First-principles data

r²SCAN predicts that In on Nb's site next to a vacancy of Nb in Nb (space group Im-3m) (in the lowest form on its migration path) (remark: a rival form or path lies close; the same calculation in PBEsol missed its lab check) has a relaxation volume of -4.8 Å³.